vdW-DF-C09 predicts that a MgTl2Cl4(100) slab (space group C2/m) (11.6 Å thick layer) (remark: doubtful: it includes the strain energy of another functional's geometry) has a surface energy γ of 0.3 J m-2. DFT (PBEsol) predicts that a (001)-oriented film of FeRh2Al8 (about 11 Å thick, orientation given in the ordered crystal's axes, with gallium in place of the outermost aluminum) has a mean nearest-neighbor separation of 2.478 angstrom, a thickness excluding van der Waals radii of 9.340 angstrom and a substituent–host nearest-neighbor distance in the film of 2.564 angstrom. r2SCAN+D3(BJ) gives a neutral Se-on-Te antisite in Hf2Se3Te (space group Pm) (24-atom cell, from the pure elements) an E_f of -0.9 eV. MS2 gives neutral interstitial carbon in ThAsS (space group P4/nmm) (24-atom supercell) a D(E) averaged from about 0.4 eV below to about 0.4 eV above E_F of 0.269 states/eV per atom. DFT (PBEsol) gives Ti substituting for Hf (site 1 of 3) in Hf5N4 (space group R-3m) (1 in 20) a substitution energy of 0.1 eV. HSE06 hybrid DFT predicts that the (110) surface of Ag3Al7 (space group C2/m) (5.8 Å film) (remark: doubtful) has a D(E) averaged from about 0.2 eV below to about 0.2 eV above E_F of 0.248 states/eV per atom. TPSS gives an OsBiSe(010) slab (space group P21/c) (16.0 Å thick layer) an ionization potential (IP) of 4.4 eV. DFT (PBEsol) predicts that Mn substituting for Ti (site 1 of 3) in Ti4Ni3 (space group R-3) (1 in 16) has a substitution energy of -1.1 eV. r2SCAN meta-GGA predicts that a V8Ru(110) slab (space group I4/mmm) (18.8 Å thick layer) has a surface energy γ of 2.9 J m-2. MS-B86bl predicts that the neutral vanadium self-interstitial in VW2TaS8 (space group P3m1) (36-atom supercell, referenced to the pure elements) (remark: doubtful: it includes the strain energy of another functional's geometry) has an E_f of 2.1 eV. PET-OMAD-S (machine-learned potential) predicts that TiNbMo (space group P3m1) has a V/N of 16 A^3/atom. HSE06 hybrid DFT gives a ScNb2B4(010) slab (space group Immm) (8.4 Å thick layer) (remark: doubtful: it includes the strain energy of another functional's geometry) a surface energy γ of 4.1 J m-2. r2SCAN meta-GGA predicts that neutral interstitial fluorine in Cd2ZnS2Se (space group P3m1) (24-atom supercell) (remark: doubtful: the moment doesn't fit the electron count, so bands are partly filled on this k-mesh) has a total spin magnetic moment of the cell of 0.556 μ_B and a largest local spin magnetic moment μ_spin of 0.071 μ_B. vdW-DF3-opt1 predicts that an antimony-on-phosphorus substitution in CuPS3 (space group P42/mnm) (1 of 8 replaced) (remark: doubtful: it includes the strain energy of another functional's geometry) has a substitution energy of 1.0 eV. HSE12 predicts that a La2Ni3Si2(001) slab (space group C2/m) (11.9 Å thick layer) has an electron work function of 3.6 eV. DFT (PBEsol) predicts that a strontium-on-samarium substitution in SmCoSi3 (space group Fmm2) (1 of 6 replaced) has a D(E) averaged from about 0.4 eV below to about 0.4 eV above E_F of 1.368 states/eV per atom, a spin polarization near the Fermi level of 15.38 %, a total spin magnetic moment of the cell of 5.441 μ_B and a largest local spin magnetic moment μ_spin of 5.420 μ_B. HSE06 hybrid DFT gives SnGe2Se2Te (space group Cmc21) an E_form of -0.2 eV/atom. PBE0 gives a neutral cadmium vacancy (site 2 of 2) in CdO (space group Pmmn) (24-atom supercell) (remark: doubtful: the moment doesn't fit the electron count, so bands are partly filled on this k-mesh) a computed maximum bandgap in the neighbourhood of the Fermi energy of 0.433 eV, a computed electronic gap between occupied and empty levels of 0.000 eV, a total spin magnetic moment of the cell of 1 μ_B and a largest local spin magnetic moment μ_spin of 0.230 μ_B. In the lab, undoped CdO (Fm-3m) shows an optical gap of 2.2 eV. r2SCAN meta-GGA predicts that a platinum-on-ruthenium substitution in La3Ru (space group Pnma) (1 of 8 replaced) has a lattice constant a of 7.303 angstrom, a unit cell dimension b of 10.07 angstrom, a unit-cell edge length c of 6.809 angstrom, an average nearest-neighbor distance at the 6-coordinate dopant site of 3.019 angstrom and a volumetric strain based on volume per atom of 0.343 %. HSE06+D3 predicts that a 2D slab of ScSbSe2Te (space group Cm) (1-layer slab) has a computed band gap of 1.5 eV. rVV10 gives a sheet of VPtSSe3 (space group Cm) (1 layer) (remark: doubtful) an ionization potential (IP) of 5.3 eV. HSE12s+SOC predicts that a RbSbO2(001) slab (space group C2/c) (9.3 Å thick layer) has a computed lowest direct bandgap of 3.397 eV. r2SCAN meta-GGA gives the (10-10) surface of ZrPd4Al3 (space group R-3m) (5.0 Å film) (remark: doubtful: it includes the strain energy of another functional's geometry) a surface energy γ of 1.5 J m-2. HSE06 hybrid DFT predicts that GdFeC2 (space group Amm2) has a computed band gap of 0.0 eV. r2SCAN+SOC gives Ti2MoGe2Si4 (space group C222) a D(E) averaged from about 0.2 eV below to about 0.2 eV above E_F of 0.283 states/eV per atom. DFT (PBEsol) gives RbMnBr3 (space group P63/mmc) (remark: not the ground state) a net magnetization of 1.0 μB per atom. r2SCAN+rVV10 gives the (10-10) surface of MnAl5 (space group P-62m) (8.1 Å film) a computed band gap of 0.0 eV. r2SCAN+D4 gives K2Li3Br5 (space group C2/m) an E_form of -2.0 eV/atom. v2-sregTM gives a Mg2Ga(10-10) slab (space group P-62m) (6.7 Å thick layer) (remark: doubtful) a D(E) averaged from about 0.2 eV below to about 0.2 eV above E_F of 0.306 states/eV per atom. rMS-RPBEl gives SrPdRuGe2 (space group I-4m2) a D(E) averaged from about 0.2 eV below to about 0.2 eV above E_F of 0.311 states/eV per atom. HSE06 hybrid DFT gives a manganese-on-chromium substitution in Na3CrH6 (space group R-3) (1 of 7 replaced) (remark: doubtful: it includes the strain energy of another functional's geometry) a substitution energy of 1.1 eV. MACE-MPA-0 (machine-learned potential) predicts that Zr3PdPtNiAl3 (space group P-6) has a K_0 of 133 GPa.